{"compound": "hcp Re", "space_group": "P63/mmc", "method": "PBE", "remark": "doubtful", "mean Fermi velocity ⟨vF⟩ [10⁵ m/s]": 4.979}
{"compound": "ordered Sc0.5Ga0.25Al0.25N", "space_group": "P3m1", "system": "-2% (0001) biaxial strain", "method": "PBEsol", "atomic volume [Å³ per atom]": 12.2}
{"compound": "HfZr3CN3", "space_group": "Amm2", "system": "-3.6% strain along the [001] axis, no transverse cell relaxation", "method": "PBEsol", "density of states within about 0.2 eV of the Fermi energy [states/eV per atom]": 0.254, "energy relative to the unstrained structure [meV per atom]": 32.71, "uniaxial stress (tension positive) [GPa]": -26.06}
{"compound": "wurtzite gallium monophosphide", "system": "+1.5% (0001) biaxial strain, out-of-plane dimension fixed", "method": "PBE", "energy relative to the unstrained structure [meV per atom]": 5.181, "direction-averaged in-plane stress σip (positive for tension) [GPa]": 2.753}
{"compound": "CuIn2SnO6", "space_group": "P-6m2", "system": "on the lattice of CdIn2SnO6", "method": "HSE06", "magnetic moment per atom [μB/atom]": 0.13}
{"compound": "ordered Hf0.5Zr0.5O2", "space_group": "R-3m", "method": "PBE0@PBE", "calculated bandgap [eV]": 6.23}
{"compound": "Ta3SnS6", "space_group": "P63/mcm", "system": "-1% (11-20) biaxial strain", "method": "PBEsol", "lattice strain perpendicular to the (11-20) planes [%]": 0.414}
{"compound": "Ba2HfPbO6", "space_group": "P4/mmm", "system": "+2% biaxial strain in the (001) plane", "method": "PET-MAD-S 1.6+D3(BJ) (machine-learned potential)", "energy relative to the unstrained structure [meV per atom]": 11.44, "direction-averaged in-plane stress σip (positive for tension) [GPa]": 5.785}